lanthanum aluminum platinum germanide La4Al3PtGe4 (space group C2, monoclinic) | optB86b-vdW (remark: doubtful: it includes the strain energy of another functional's geometry) | LaAlGe–LaPtGe mixing energy (I41md endmembers as reference): 5.521 meV per atom